Calculated properties

Crystal	Space group	Case	Functional	Result
BeS	P4₂/mnm, no. 136	+4.5% (001) biaxial strain, out-of-plane dimension fixed	DFT-PBEsol	strain energy Es 33.34 meV atom⁻¹; average in-plane stress (tensile positive) 7.651 GPa
GaO	Imm2, no. 44	+1% uniaxial deformation along [010], cell otherwise fixed	GFN1-xTB (tight binding)	strain energy Es 0.630 meV atom⁻¹; tension-positive uniaxial stress 1.225 GPa
open-framework Si (Si24)	-	under uniaxial strain of +0.8% in the [010] direction	GFN1-xTB (tight binding)	strain energy Es 0.601 meV atom⁻¹; tension-positive uniaxial stress 1.016 GPa
rock-salt SnTe	-	-2.25% uniaxial deformation along [001], cell otherwise fixed	DFT-r2SCAN	strain energy Es 7.702 meV atom⁻¹; tension-positive uniaxial stress -3.350 GPa
Ag₃RbTe₂	P3̄m1, no. 164	biaxial ε∥ = -0.8%, (0001) plane	r2SCAN+D4	strain energy Es 0.370 meV atom⁻¹; average in-plane stress (tensile positive) -0.214 GPa
SnGeO2	P4mm	-1.5% biaxial strain in the (001) plane	rVV10	strain energy Es 4.525 meV atom⁻¹; average in-plane stress (tensile positive) -2.813 GPa
α-Si₃N₄	-	sheared by +4.5% between the [0001] and [112̄0] axes	PET-OMat-S+D3(BJ) (machine-learned potential)	strain energy Es 8.422 meV atom⁻¹; shear component of the stress tensor 5.840 GPa
Al₃NP₂	P3m1, no. 156	biaxial ε∥ = -2%, (0001) plane	DFT-r2SCAN	strain energy Es 9.765 meV atom⁻¹; average in-plane stress (tensile positive) -4.696 GPa